[r2SCAN with semicore states] amorphous In-Ga-Zn oxide (In:Ga:Zn = 2:2:1), O atom (bonded to 1 In and 2 Ga at 1.85 to 2.11 Å), defect-free, quenched sample 8 (remark: such values missed their lab check; a learned potential made the glass): C_Q (e²qQ/h) of ¹⁷O = 5.16 MHz
[HSE06 on r2SCAN geometries] InGaZnO4 in the amorphous state, O atom (neighbours Zn at 2.09 Å (which has 5 O), In at 2.14 Å (5 O), In at 2.15 Å (4 O), In at 2.15 Å (5 O); 2.48 Å from the defect) at an O vacancy holding two H (charge 0; as two H on metals; the missing O was bonded to 3 In and 1 Zn; nearest metals Zn at 1.9 Å, In at 2.2 Å, In at 2.2 Å, In at 2.3 Å and Zn at 3.0 Å) (remark: such values missed their lab check; a learned potential made the glass): C_Q (e²qQ/h) of ¹⁷O = 1.82 MHz, EFG asymmetry parameter η = 0.57
[LAK on r2SCAN geometries] amorphous In-Zn-O with In:Zn = 1:5, O atom (bonded to 4 Zn at 1.93 to 2.00 Å) (the lower in coupling of 2 such), quenched, defect-free, sample ID 1 (remark: such values missed their lab check; a learned potential made the glass): C_Q (e²qQ/h) of ¹⁷O = -2.26 MHz
[HSE06 on r2SCAN geometries] amorphous In-Ga-Zn-O (In:Ga:Zn = 3:1:1), O atom (bonded to 2 In and 1 Zn; 3.24 Å from the defect) at an O vacancy holding one H (charge -1; as H on metal; the missing O was bonded to 3 In; nearest metals In at 1.8 Å, In at 2.0 Å, In at 2.5 Å, Zn at 2.6 Å and In at 3.6 Å) (remark: such values missed their lab check; a learned potential made the glass; metals trap two of the electrons, and in HSE06 such forms are almost never as stable as charge +1): C_Q (e²qQ/h) of ¹⁷O = -5.19 MHz
[r2SCAN] amorphous In-Ga-Zn-O (In:Ga:Zn = 3:1:2), O atom (bonded to 3 In and 1 Zn at 1.95 to 2.36 Å), quenched, defect-free, sample ID 4 (remark: such values missed their lab check; a learned potential made the glass): C_Q (e²qQ/h) of ¹⁷O = 3.31 MHz, EFG asymmetry parameter η = 0.52